Calculated properties

transition-state theory on HSE06-D3(BJ)//r2SCAN+rVV10 gives the etch step (*Ge)2(*SiH)GeH + HF(g) → (*Ge)2GeHF + *SiH2 (HF breaking the Ge-Si dimer bond) on Si0.5Ge0.5(100)-(2×1) surface, each dimer atom capped by one H (1.22 nm² surface cell) (remark: r2SCAN+rVV10 missed its lab check on barriers; one random arrangement of the alloy) a lg(r/s⁻¹) per free surface site at 25 °C, starting from the gas at a pressure of 1 Torr of -20.2, a lg(r/s⁻¹) per free surface site at 250 °C, starting from the gas at a pressure of 1 Torr of -10.1, a lg(r/s⁻¹) per free surface site at 600 °C, starting from the gas at a pressure of 1 Torr of -4.6 and a log10 of the surface reaction rate constant in s⁻¹ at 25 °C, from the adsorbed state of -13.2.
transition-state theory on r2SCAN+rVV10 gives the ligand transfer F* + SiCl(CH3)3 → Cl* + SiF(CH3)3, which hands Cl to a top Si atom (originally bonded to 3 O and 1 F) on crystalline SiO2 in the α-cristobalite form, (101) face, with 4.9 F atoms/nm² (1.63 nm² surface cell) (remark: this method missed its lab check on barriers) a lg(r/s⁻¹) per free surface site at 150 °C, starting from the gas at a pressure of 1 Torr of -18.3, a lg(r/s⁻¹) per free surface site at 250 °C, starting from the gas at a pressure of 1 Torr of -14.8, a lg(r/s⁻¹) per free surface site at 350 °C, starting from the gas at a pressure of 1 Torr of -12.3, a log10 of the surface reaction rate constant in s⁻¹ at 150 °C, from the adsorbed state of -11.6, a log10 of the surface reaction rate constant in s⁻¹ at 250 °C, from the adsorbed state of -7.2 and a log10 of the surface reaction rate constant in s⁻¹ at 350 °C, from the adsorbed state of -4.2.
transition-state theory on HSE06-D3(BJ)//r2SCAN+rVV10 with a ωB97M-V cluster correction predicts that the etch step (*Si)GeF3 + HF(g) → *SiH + GeF4(g) (HF breaking the last Ge-Si back bond) on H-terminated Si(111) (one H per surface Si atom) (1.15 nm² surface cell) (remark: r2SCAN+rVV10 missed its lab check on barriers; a lower path may exist) has a log10 of the rate of passage through the TS in s⁻¹ per free site from the gas-phase reactant at 1 Torr and 25 °C of -30.1, a log10 of the rate of passage through the TS in s⁻¹ per free site from the gas-phase reactant at 1 Torr and 250 °C of -16.1, a log10 of the rate of passage through the TS in s⁻¹ per free site from the gas-phase reactant at 1 Torr and 600 °C of -8.5, a log10 k (k in s⁻¹, reaction from the adsorbed state, 25 °C) of -25.4, a log10 k (k in s⁻¹, reaction from the adsorbed state, 250 °C) of -9.5 and a log10 k (k in s⁻¹, reaction from the adsorbed state, 600 °C) of -1.0.
transition-state theory on HSE06-D3(BJ)//r2SCAN+rVV10 predicts that the reaction GeH4(g) → GeH3* + H* (dissociative adsorption; GeH3 goes to the Ga atom and H to the N atom) at two bonded surface atoms (bare Ga and bare N) on clean GaN(11-20) surface (1.14 nm² supercell) (remark: r2SCAN+rVV10 missed its lab check on barriers) has a lg(r/s⁻¹) per vacant site for reaction from the gas phase at 700 °C and 1 Torr of 2.3, a lg(r/s⁻¹) per vacant site for reaction from the gas phase at 900 °C and 1 Torr of 2.5, a lg(r/s⁻¹) per vacant site for reaction from the gas phase at 1100 °C and 1 Torr of 2.7, a base-10 logarithm of the forward reaction rate constant (s⁻¹) from the adsorbed complex at 700 °C of 9.0, a base-10 logarithm of the forward reaction rate constant (s⁻¹) from the adsorbed complex at 900 °C of 9.6 and a base-10 logarithm of the forward reaction rate constant (s⁻¹) from the adsorbed complex at 1100 °C of 10.1.
transition-state theory on RPBE//r2SCAN+rVV10 gives the reaction NH2(g) + H* → NH3(g) (abstraction by a radical) at a surface C atom at a step's edge on stepped H-terminated 4H-SiC(0001) surface with bilayer-high steps (2.62 nm² surface cell) (remark: r2SCAN+rVV10 missed its lab check on barriers) a log rate (base 10, s⁻¹ per free site) with the gas at 1 Torr as the initial state, at 1100 °C of 2.5, a log rate (base 10, s⁻¹ per free site) with the gas at 1 Torr as the initial state, at 1350 °C of 2.8 and a log rate (base 10, s⁻¹ per free site) with the gas at 1 Torr as the initial state, at 1600 °C of 3.0.
transition-state theory on r2SCAN+rVV10 gives the etch step *Hf + *OH + HBr(g) → *Hf-Br + H2O(g) (HBr turning OH into H2O) on aminated monoclinic HfO2(001), with 3.8 bridging NH2 and 3.8 bridging OH per nm² (1.06 nm² cell) (remark: not checked against measurements; a lower path may exist; the products lie above the transition state; the surface is metastable, as it has a lower form) a lg(r/s⁻¹) per free surface site at 600 °C, starting from the gas at a pressure of 1 Torr of 4.0.
transition-state theory on RPBE//r2SCAN+rVV10 predicts that the etch step (*N)2(*NH)Si(OCH3) + HF(g) → (*N)2SiF(OCH3)···*NH2 (HF adding across the Si-N back bond (to *NH)) on (0001) surface of β-Si3N4 terminated by NH2 (6.0 nm⁻²) and NH (6.0 nm⁻²) (1.50 nm² surface cell) (remark: r2SCAN+rVV10 missed its lab check on barriers) has a log10 of the rate of passage through the TS in s⁻¹ per free site from the gas-phase reactant at 1 Torr and 250 °C of -9.4, a log10 of the rate of passage through the TS in s⁻¹ per free site from the gas-phase reactant at 1 Torr and 600 °C of -4.7, a log10 k (k in s⁻¹, reaction from the adsorbed state, 25 °C) of -15.1, a log10 k (k in s⁻¹, reaction from the adsorbed state, 250 °C) of -3.3 and a log10 k (k in s⁻¹, reaction from the adsorbed state, 600 °C) of 3.0.
transition-state theory on RPBE//r2SCAN+rVV10 gives the etch step (*Ge)3GeF + HF(g) → (*Ge)2GeF2 + *GeH (HF breaking the Ge-Ge back bond) on Ge(111), with one F on each top Ge atom (1.25 nm² cell) (remark: r2SCAN+rVV10 missed its lab check on barriers; a structure isn't fully relaxed) a log10 of the rate of passage through the TS in s⁻¹ per free site from the gas-phase reactant at 1 Torr and 25 °C of -30.6, a log10 of the rate of passage through the TS in s⁻¹ per free site from the gas-phase reactant at 1 Torr and 250 °C of -16.3 and a log10 of the rate of passage through the TS in s⁻¹ per free site from the gas-phase reactant at 1 Torr and 600 °C of -8.6.